Simulation summary

SevenNet-0+D3(BJ) (machine-learned potential) run on Pt2Hf3Se10 [C2/m], two-dimensional structure, 2 layers finished: cleaving energy = 0.5 J m⁻²
r²SCAN run on Zn4Hg6Mg4SbTe13 [P1] finished: unit-cell edge length a = 8.963 Å, unit-cell parameter b = 10.18 Å, unit-cell parameter c = 11.98 Å
DFT-LDA run on In7PAs4Sb2 [P1] finished: calculated E_gap (HOMO-LUMO) = 0.000 eV
BLYP run on Ta3V3SiGe2 [P-62m] finished: magnetization M = 0.3 μB per atom